Calculated properties

compound; space group; case; functional; remark; result
KNaGdTaO5; P4/nmm; (100) surface, 8.5 Å film; HISS; -; net magnetic moment μ 0.78 μB per atom
Ir3Sn4; -; thin (10-11)-oriented layer, about 7 Å thick, with Ge for the outermost Sn; r²SCAN; doubtful; density of states N(E) averaged over approximately EF ± 0.2 eV 0.447 states/eV per atom
Rh3Cu; P-6m2, hexagonal; Rh_Cu⁰, 36-atom cell; r²SCAN; -; "average nearest-neighbor outward relaxation at the defect site 0.014 Å; maximum atomic displacement in the host lattice 0.022 Å"
V8MoW3Ni4; I4/mmm, tetragonal; -; PET-OMat-S (machine-learned potential); doubtful: the cell and its end members may not have kept one structure; ΔH_mix relative to V2MoNi (P4/mmm) and V2WNi (P4/mmm) 0.226 meV atom⁻¹
GaSF; Pnnm, orthorhombic; free-standing 2D crystal, 1 layer; PBEsol+D3; -; conduction band minimum below the vacuum level 4.81 eV
Fe2Co2Ni; I4mm, tetragonal; (100) surface, 3.7 Å film; GGA-PBEsol; -; calculated E_gap 0.00 eV
ordered In0.875Al0.125As; R3m, rhombohedral; V_As⁰ (site 4 of 8), 48-atom cell; Hartree-Fock; doubtful; "calculated largest energy gap near the Fermi level 0.870 eV; calculated energy gap between occupied and unoccupied states 0.000 eV"
NbOBr3; P-42_1m, tetragonal; V_Nb⁰, 40-atom cell; TASK; -; "total magnetization of the cell 1.001 μB; highest spin moment of any atom 0.391 μB"